r2SCAN meta-GGA run on Mg6PdBi2 in P-62m finished: optical dielectric constant (real part, 633 nm) = 4.1, ε″(633 nm) = 24
r2SCAN meta-GGA run on Ti4PtIn in #12 finished: optical dielectric constant (real part, 633 nm) = -0.06, ε″(633 nm) = 23
r2SCAN meta-GGA run on NbPt3Zn2 in #123 finished: optical dielectric constant (real part, 633 nm) = -5.8, ε″(633 nm) = 23
r2SCAN meta-GGA run on Sr2CaGa4 in #71 finished: optical dielectric constant (real part, 633 nm) = -2.2, ε″(633 nm) = 17
r2SCAN meta-GGA run on LaNi3GaB in #191 finished: optical dielectric constant (real part, 633 nm) = 4.0, ε″(633 nm) = 15
r2SCAN meta-GGA run on ScPd8Bi2 in #12 finished: optical dielectric constant (real part, 633 nm) = -3.5, ε″(633 nm) = 24
r2SCAN+rVV10 run on Sr2AgBi in #123 finished: optical dielectric constant (real part, 633 nm) = -1.2, ε″(633 nm) = 13
r2SCAN meta-GGA run on Co4BP3 in #6 finished: optical dielectric constant (real part, 633 nm) = 12, ε″(633 nm) = 21